Task: estimate the rev-vdW-DF2//r2SCAN+rVV10 result for the reaction AsH3(g) → AsH2* + H* (dissociative adsorption) at neighbouring atoms of two dimers in one row (bare Si and bare Si) on clean Si(001)-2×1 (2.36 nm² cell) (remark: r2SCAN+rVV10 missed its lab check on barriers; a state with two lone dangling bonds may have a lower, spin-polarized form).
Answer: activation barrier (from the adsorbed state) 0.25 eV, transition-state energy (relative to the separated reactants) -0.60 eV and reverse barrier 1.37 eV

Task: estimate the HSE06-D3(BJ)//r2SCAN+rVV10 result for the reaction O-H* + SiPh(OMe)3 → O-SiPh(OMe)2* + MeOH (first ligand exchange) on a-SiO2 with 4.1 OH/nm² (cell cross-section 1.45 nm² parallel to the surface) (remark: r2SCAN+rVV10 missed its lab check on barriers; one patch of a glass that a learned potential made).
Answer: activation barrier (from the adsorbed state) 1.47 eV, transition-state energy (relative to the separated reactants) -0.17 eV, reverse barrier (from the adsorbed products) 1.32 eV and overall barrier (largest rise from any state to a later one, desorption included) 1.47 eV